DFT results

Within optB86b-vdW on r²SCAN geometries, Pt migration by the vacancy mechanism in NbB2 [P6/mmm] (on Nb's site, paired with a vacancy of Nb) (remark: not checked against measurements; activation energies built on it missed their lab check) is found to have a migration barrier within the (001) plane of 4.94 eV, an upper limit on the migration energy for diffusion in all three dimensions of 7.67 eV and a peak energy of the highest impurity–vacancy exchange step, measured from the most strongly bound impurity–vacancy pair of 0.51 eV.
Within rev-vdW-DF2, the dissociation of adsorbed SiH$_{3}$CH$_{3}$ into adsorbed SiH$_{2}$CH$_{3}$ and H on the C-covered, Si-terminated Mo$_{3}$Si(110) surface (11.1 C nm⁻²) (periodic surface cell of 1.35 square nanometres) (remark: this method missed its lab check on clean surfaces' barriers; the surface itself rearranges; the layer rearranges into a lower form than its reference; an adsorbed state may be short-lived; it may split as it lands; the layer has a lower arrangement that the search missed; counts from the reactant's rearranged layer; may include a further rebuilding of the surface) is found to have an energy barrier for the surface reaction from the adsorbed initial state of 0.49 eV.